Calculated properties

r²SCAN+D3(BJ) predicts that ScGeTe3 (space group P-31m) has a lowest zone-center optical phonon frequency (negative if imaginary) of 56.24 cm-1.

MS-B86bl predicts that GaPO$_{4}$ (space group F$\bar{4}$3m) has a ΔH$_{f}$ of -2.01 eV atom⁻¹. Experimentally, GaPO4 (trigonal, P3121) has a formation enthalpy of -1413 kJ/mol.